Within DFT-HSE06, lutetium orthoarsenate [I4_1/a, #88] is found to have a calculated band gap of 5.91 eV. Within DFT-r2SCAN, PdSbTl [P2_13, #198] is found to have a calculated band gap of 0.00 eV.